DFT results

Calculations on Au_Mg in barium magnesium fluoride in Cmcm (1 in 4) with PBEsol yield a substitution energy of 8.89 eV.